Al5N3As2 [Cm] by DFT (r2SCAN) -> mean first-shell distance at the Al site 1.962 Å
Al₇N₂P₂As₃ [Cm] by hybrid DFT (HSE06) -> mean first-shell distance at the Al site 2.225 Å
Al₅N₂P₂Sb [I4̄m2] by DFT (r2SCAN) (remark: doubtful: a label or description may not fit the structure that was computed) -> mean first-shell distance at the Al site 2.149 Å
Al₂O₃ [C2/m] by DFT (r2SCAN) -> mean first-shell distance at the Al site 1.996 Å
Al₆N₃As₂Sb [Cm] by DFT (r2SCAN) -> mean first-shell distance at the Al site 1.987 Å
Al₅NAs₃Sb [Cm] by DFT (PBEsol) -> mean first-shell distance at the Al site 2.425 Å